Simulation summary

Formula; Space group; Theory; Remark; Result
Ba₃Cr₂O₈; #166; PBE; -; "largest atomic magnetic moment 0.72 μB; saturation magnetization 0.11 T; Fermi-level spin polarization magnitude 100 %; E(lowest non-FM order) − E(FM) 8 meV per magnetic atom"
Li₄Co₃CrO₈; #166; r2SCAN+U; -; "largest atomic magnetic moment 2.38 μB; saturation magnetization 0.00 T"
Fe(OH)₃; #173; r2SCAN+rVV10; -; "largest atomic magnetic moment 3.91 μB; saturation magnetization 0.00 T; E(lowest non-FM order) − E(FM) -205 meV per magnetic atom"
NbMnAs; #62; r²SCAN; -; "largest atomic magnetic moment 2.94 μB; saturation magnetization 0.00 T; Fermi-level spin polarization magnitude 0.0 %; E(lowest non-FM order) − E(FM) -50 meV per magnetic atom"
CrV₂O₆; #136; r²SCAN; -; "largest atomic magnetic moment 2.24 μB; saturation magnetization 0.53 T; Fermi-level spin polarization magnitude 100 %; E(lowest non-FM order) − E(FM) 27 meV per magnetic atom"
NaV₂F₆; #162; r2SCAN+rVV10; the magnetic order is undecided; largest atomic magnetic moment 1.88 μB
Co₃InPbSn; #191; r²SCAN; -; "largest atomic magnetic moment 1.30 μB; saturation magnetization 0.00 T; Fermi-level spin polarization magnitude 0.0 %; E(lowest non-FM order) − E(FM) -40 meV per magnetic atom"
Mg₂NiIrO₆; #2; r2SCAN+U; -; "largest atomic magnetic moment 1.63 μB; saturation magnetization 0.00 T"